With DFT-HSE06, we obtain for Al5AsSb4 [R3m, No. 160] (under uniaxial strain of +3% in the [1-100] direction, other dimensions fixed) a calculated minimum direct band gap of 0.899 eV, an elastic strain energy of 8.305 meV per atom and a uniaxial stress (tension positive) of 3.100 GPa.